DD-r2SCANH gives a neutral Sc-on-Sb antisite in K2ScSbTe4 [P2/m] (32-atom cell) a calculated widest gap near the Fermi level of 2.053 eV and a calculated gap between filled and empty levels of 2.053 eV.